Within r2SCAN ΔSCF on r2SCAN+rVV10 geometries, a Mo atom (bonded to 5 Cl) of intact adsorbed MoCl5 on O(2×1)/Mo(110) with threefold-hollow adsorption at θ_O = 0.5 (adsorbed at an areal density of 0.89/nm²) (remark: its lab check passed, but had no case like this; partly dissociated, with a bond stretched by over 18%; at best metastable, as a reacted form is lower; about the mean of a spin-split line; less sure for a transition metal in a compound) is found to have a Mo 3d5/2 core-level binding energy relative to EF (calibrated against one experimental peak) of 228.98 eV, a ΔBE(Mo 3d5/2) vs. the substrate peak of 1.08 eV, an initial-state component of the Mo 3d5/2 binding energy shift with respect to the substrate line of 1.44 eV and a Mo 3d5/2 XPS shift due to final-state effects, measured from the substrate's own peak of -0.36 eV.